At the r2SCAN with HSE06 band edges level, a germanium-on-phosphorus substitution in ordered In0.5Al0.5P in P-4m2 (remark: this method missed its lab check) shows a (1+/0) level relative to the valence band maximum of 0.27 eV, a donor ionization energy (1+/0) of 2.00 eV, an acceptor ionization energy (0/1-) of 0.73 eV and a (0/1-) level's depth below the conduction band minimum of 1.54 eV.

At the HSE06 level, Al on Zn's site next to a vacancy of Zn in InGaZnO4 in P2/m (with its cations ordered, net spin 1 μB at charge +2 and 0 μB at charge +1) (remark: one charge is never the lowest (negative U)) shows a (2+/1+) level relative to the valence band maximum of 1.04 eV and a (2+/1+) level's depth below the conduction band minimum of 1.98 eV.

At the r2SCAN with HSE06 band edges level, interstitial Cr in Aurivillius-phase SrBi2Ta2O9 in Cmc21 (remark: a lower state may be missing; less sure for a partly filled d or f shell; an unsure finite-size correction; the host's gap is unsure) shows a (6+/5+) level relative to the valence band maximum of 1.12 eV and a (6+/5+) level's depth below the conduction band minimum of 2.65 eV.

According to HSE06 + a hydrogenic model with r2SCAN's band mass, La on Pb's site in galena (PbS) in Fm-3m (remark: spin-orbit coupling matters here, and is left out; less sure for a partly filled d or f shell; this method missed its lab check) has a (1+/0) level relative to the valence band maximum of 0.80 eV and a donor ionization energy (1+/0) of 0.00 eV.